Q: What does r²SCAN give for Al4AsSb3 (space group Pc)?
A: The hole mass (harmonic mean over directions) is 0.229 m_e and the energy relative to the I-42m order is 4.329 meV/atom.

Task: estimate the r²SCAN result for ilmenite-type calcium tin oxide (-3% (0001) biaxial strain) (remark: doubtful).
Answer: hole mass (harmonic mean over directions) 2.411 m_e

Q: What does GGA-PBEsol give for monoclinic Ga2AlBN4 (space group Pm)?
A: The hole mass (harmonic mean over directions) is 0.618 m_e.

Q: What does r²SCAN give for tetragonal lead metastannate (PbSnO3) (space group P4mm) (remark: doubtful)?
A: The hole mass (harmonic mean over directions) is 1.671 m_e.

Q: What does GGA-PBEsol give for orthorhombic silicon dioxide (SiO2) (space group Ama2) (at 4 gigapascals)?
A: The hole mass (harmonic mean over directions) is 3.911 m_e.

Q: What does r²SCAN give for CdHg3MgSe5 (space group C222)?
A: The hole mass (harmonic mean over directions) is 0.121 m_e and the energy relative to the Imm2 order is 1.026 meV/atom.

Q: What does r²SCAN give for rhombohedral Al6Sn5 (space group R-3c)?
A: The hole mass (harmonic mean over directions) is 0.097 m_e, the shear modulus (Hill average) is 36.72 GPa, the Young's modulus (Hill average) is 90.34 GPa, the elastic constant C11 is 102.5 GPa and the elastic constant C12 is 27.84 GPa.

Q: What does r²SCAN give for monoclinic SrAuO2 (space group C2/m) (uniaxially strained by -1% along [010]) (remark: doubtful)?
A: The hole mass (harmonic mean over directions) is 1.437 m_e.

Q: What does rSCAN give for trigonal Ga2Al2As3Sb (space group P3m1)?
A: The hole mass (harmonic mean over directions) is 0.183 m_e.

Task: estimate the HLE17 result for monoclinic Ga2Al3AsSb4 (space group Cm) (uniaxially strained by +1% along [010]).
Answer: hole mass (harmonic mean over directions) 0.147 m_e

Task: estimate the GGA-PBEsol result for tetragonal Pb2ZrO2Se2 (space group I4/mmm) (uniaxially strained by +2% along [110]).
Answer: hole mass (harmonic mean over directions) 0.267 m_e, energy relative to the unstrained cell 5.018 meV/atom and uniaxial stress, positive in tension 3.969 GPa

Task: estimate the BLYP result for Cs2NbO3F (space group I4mm).
Answer: hole mass (harmonic mean over directions) 1.734 m_e